Calculations on an ordered alloy formed by replacing 1 out of every 16 W atoms with Pd in W [Im-3m] (neutral W15Pd cell of symmetry Pm-3m, in tension along [100], other stresses relaxed) with PBEsol yield a true stress at 15% tensile strain of 21.6 GPa and a true stress at 17.5% tensile strain of 19.4 GPa.